Calculated properties

O$_{48}$Pb$_{16}$RhTi$_{15}$ (I4mm, #107)
functional: HSE06 hybrid DFT
calculated energy band gap: 1.4 eV

Ba$_{5}$In$_{2}$O$_{2}$ (C2/m, #12)
functional: HSE06 hybrid DFT
calculated energy band gap: 0.0 eV

β-La$_{2}$O$_{6}$W
functional: HSE06 hybrid DFT
calculated energy band gap: 4.8 eV

ordered CdSe$_{0.5}$S$_{0.5}$ (P3m1, #156)
functional: HSE06 hybrid DFT
calculated energy band gap: 1.7 eV

thulium oxyselenide (P-3m1, #164)
functional: HSE06 hybrid DFT
remark: 4f levels left out
calculated energy band gap: 3.1 eV

C$_{2}$CrSc (Pnma, #62)
functional: r2SCAN meta-GGA
calculated energy band gap: 0.0 eV

TlSe-type In$_{0.5}$Ga$_{0.5}$Te (I4/mcm, #140)
functional: HSE06 hybrid DFT
calculated energy band gap: 0.0 eV

rorisite (CaClF) (P4/nmm)
functional: HSE06 hybrid DFT
calculated energy band gap: 7.3 eV

Sc3O4 (Cmmm)
functional: r²SCAN+rVV10
calculated energy band gap: 0.0 eV

orthorhombic yttrium tungstate
functional: DD-r²SCANH with spin-orbit coupling
calculated energy band gap: 8.5 eV

Bi$_{2}$Sn$_{2}$Te$_{5}$ (P-3m1, #164)
functional: r²SCAN+rVV10
calculated energy band gap: 0.0 eV

Au$_{2}$O$_{8}$Sr$_{5}$ (I4/mmm, #139)
functional: HSE06 hybrid DFT
calculated energy band gap: 3.0 eV

Li2SrSiO4 (P3121)
functional: DD-r²SCANH with spin-orbit coupling
calculated energy band gap: 8.4 eV

As$_{2}$KPZn$_{4}$ (R-3m, #166)
functional: HSE06 hybrid DFT
calculated energy band gap: 0.5 eV

CaPb$_{3}$Te$_{4}$ (Cmmm, #65)
functional: HSE06 hybrid DFT
calculated energy band gap: 1.3 eV

NdGaTe2 (R-3m)
functional: r2SCAN meta-GGA
remark: 4f levels left out
calculated energy band gap: 0.2 eV

Cd$_{2}$Hg$_{2}$MgSe$_{5}$ (I-4m2, #119)
functional: HSE06 with spin-orbit coupling
calculated energy band gap: 0.9 eV

Cd2Sn2As3P (C2)
functional: HSE06 hybrid DFT
calculated energy band gap: 0.4 eV

S$_{2}$Sb$_{3}$Te (P-3m1, #164)
functional: r²SCAN+D4
remark: without spin-orbit coupling
calculated energy band gap: 0.0 eV

Mg$_{2}$N$_{3}$Ta (C2/m, #12)
functional: HSE06 hybrid DFT
calculated energy band gap: 2.1 eV

C$_{5}$N$_{4}$ (R3c, #161)
functional: DD-RSH-CAM
calculated energy band gap: 9.8 eV

Ba$_{4}$N$_{4}$Zr (P-1, #2)
functional: HSE06 hybrid DFT
calculated energy band gap: 1.9 eV

Ca6Pt2N (C2/m)
functional: r2SCAN meta-GGA
calculated energy band gap: 0.0 eV

Pb4Hf3TeO13 (R3m)
functional: HSE06 hybrid DFT
calculated energy band gap: 2.6 eV